Calculated properties

According to r²SCAN, VNbC2 (Pmm2) (remark: without LO-TO splitting) has a highest optical phonon frequency at Γ of 569 cm^-1.
At the r²SCAN level, GaAlZn3CdNa2S8 (P1) (at the lattice parameters of Ag2CdZn3AlGaS8) (remark: without LO-TO splitting) shows a highest optical phonon frequency at Γ of 465 cm^-1.
According to PET-MAD-S 1.6 (machine-learned potential), Pb3SSe2 (P-3m1) (remark: without LO-TO splitting) has a highest optical phonon frequency at Γ of 196 cm^-1.
At the PET-OMat-S (machine-learned potential) level, ReTi2V9 (Cmmm) ((010) biaxial strain, ε = +3%) (remark: without LO-TO splitting) shows a highest optical phonon frequency at Γ of 265 cm^-1.